Computed values

Q: What does r2SCAN meta-GGA give for ZnVF5 (C2/c) (remark: doubtful)?
A: The cell length a is 8.524 Å.

Q: What does GGA-PBE give for P substituting for As in Pt5CdAs (P4/mmm) (1 in 4)?
A: The cell length a is 4.012 Å, the c-axis lattice parameter is 7.228 Å, the mean dopant–neighbour distance over the 8 closest atoms is 2.465 Å and the volumetric strain based on volume per atom is -1.057 %.